| Formula | Space group | Theory | Remark | net magnetic moment (non-collinear calculation) [μB per formula unit] |
|---|---|---|---|---|
| TmMnO3 | P63cm | r2SCAN, by a search for non-collinear orders | 4f moments left out | 0.00 |
| manganese iron germanide (Mn2FeGe3) | Cmmm | r2SCAN, by a search for non-collinear orders | - | 6.20 |